Computed values

* hydroxylated rutile SnO2(110), with 4.7 terminal OH and 4.7 bridging OH per nm², after adsorbing 4.7 HCl per nm², 1.29 nm² cell: r²SCAN+rVV10 (remark: from a provisional projection; sensitive to the slab's thickness) mean ICOHP per Cl–Sn bond, added Cl with 1 Sn neighbours -4.88 eV, mean Cl-Sn bond order (ICOBI) for added Cl bonded to 1 Sn 0.64